Computed values

According to LAK + Landauer transport, Sc at the Σ9 (221)[1-10] symmetric tilt grain boundary in fcc Cu (substituting for Cu, 2.61 solute atoms per nm²) (remark: the same calculation in r2SCAN missed its lab check on pure metals' clean boundaries; the solute changed the boundary's structure; may not be converged) has a specific resistance added to the clean boundary's of 0.121 fΩ m², a specific resistance of 0.376 fΩ m², a mean electron reflection probability of 30.0 % and a Landauer conductance per area of 0.7968 ×10¹⁵ S/m².
According to r2SCAN + Landauer transport, Si substituting for Sc at the Σ11 (113)[1-10] symmetric tilt grain boundary in L12 Al3Sc (1.81 solute atoms per nm²) (remark: this method missed its lab check on pure metals' clean boundaries; the solute changed the boundary's structure; may not be converged) has a specific resistance added to the clean boundary's of -0.24 fΩ m², a specific resistance of 1.50 fΩ m², a mean electron reflection probability of 46.2 % and a Landauer conductance per area of 0.3085 ×10¹⁵ S/m².
At the LAK + Landauer transport level, Sc at the (10-11)[1-210] symmetric tilt grain boundary in hcp Ru (substituting for Ru, 7.6 solute atoms per nm²) (remark: the same calculation in r2SCAN missed its lab check on pure metals' clean boundaries; may not be converged) shows a specific resistance added to the clean boundary's of 0.682 fΩ m², a specific resistance of 0.970 fΩ m², a mean electron reflection probability of 61.2 % and a Landauer conductance per area of 0.6313 ×10¹⁵ S/m².
At the LAK + Landauer transport level, Co replacing Ni at a (110) twin boundary in NiSi (MnP-type) (number of solute atoms per unit GB area = 2.94 nm⁻²) (remark: the same calculation in r2SCAN missed its lab check on pure metals' clean boundaries; the solute hardly binds there; the solute's site lies off the boundary plane; may not be converged) shows a specific resistance added to the clean boundary's of -0.020 fΩ m², a specific resistance of 1.17 fΩ m², a mean electron reflection probability of 41.2 % and a Landauer conductance per area of 0.3524 ×10¹⁵ S/m².
At the PBEsol + Landauer transport level, Co substituting for Si at the Σ11 (113)[1$\bar{1}$0] symmetric tilt grain boundary in fluorite CoSi$_{2}$ (number of solute atoms per unit GB area = 1.07 nm⁻²) (remark: the same calculation in r2SCAN missed its lab check on pure metals' clean boundaries; what a magnetic solute adds depends strongly on the functional; the functionals differ on the solute's moment; may not be converged; its magnetic state is unsure) shows a specific resistance added to the clean boundary's of -0.24 fΩ m², a specific resistance of 1.63 fΩ m², a mean electron reflection probability of 56.9 % and a Landauer conductance per area of 0.3490 ×10¹⁵ S/m².
According to PBEsol + Landauer transport, O at the asymmetric Σ75 52.2° GB with planes (3 $\bar{4}$ 0)/(2 $\bar{1}$1 10) in face-centred cubic Ir (lowest configuration found in the search, areal density 3.61 solute atoms/nm²) (remark: the same calculation in r2SCAN missed its lab check on pure metals' clean boundaries; the solute changed the boundary's structure) has a specific resistance added to the clean boundary's of 0.083 fΩ m², a specific resistance of 0.655 fΩ m², a mean electron reflection probability (incident from the (3 -4 0) grain) of 57.6 %, a mean electron reflection probability (incident from the (2 -11 10) grain) of 56.9 % and a Landauer conductance per area of 0.8738 ×10¹⁵ S/m².
According to LAK + Landauer transport, Si occupying Ti sites at the (101) twin plane in C54 TiSi$_{2}$ (1.24 solute atoms per nm², with a the shortest axis and c the longest) (remark: the same calculation in r2SCAN missed its lab check on pure metals' clean boundaries; may not be converged) has a specific resistance added to the clean boundary's of 0.298 fΩ m², a specific resistance of 1.26 fΩ m², a mean electron reflection probability of 45.0 % and a Landauer conductance per area of 0.3561 ×10¹⁵ S/m².
At the PBEsol + Landauer transport level, the bcc Mo Σ5 (310)[001] symmetrical tilt grain boundary containing H (interstitial segregant, 1.27 atoms/nm² of boundary) (remark: the same calculation in r2SCAN missed its lab check on pure metals' clean boundaries) shows a specific resistance added to the clean boundary's of 0.028 fΩ m², a specific resistance of 0.665 fΩ m², a mean electron reflection probability of 45.7 % and a Landauer conductance per area of 0.6874 ×10¹⁵ S/m².